First-principles data

When BaSrCeBiO6 [P-1] is calculated with DFT (r2SCAN), the magnetization M is 0.00 μ_B/atom.
When intermetallic FeRh₅Ga₄ [R3̄m] is calculated with DFT (r2SCAN), the area-weighted mean surface energy from the Wulff construction is 1.65 J/m^2, the equilibrium morphology flatness is 1.02, the elongation of the Wulff shape is 1, the sphericity Ψ of the equilibrium particle shape is 0.93 and the E_form (5 nm NP) is -0.481 eV atom⁻¹.